First-principles data

Formula  Space group  Functional  Remark  Energy of mixing from YCo3B2 and ZrCo3B2 in the P6/mmm structure [meV/atom]
YZrCo6B4  P6/mmm, no. 191  DFT (PBEsol)  doubtful: it includes the strain energy of another functional's geometry  6.303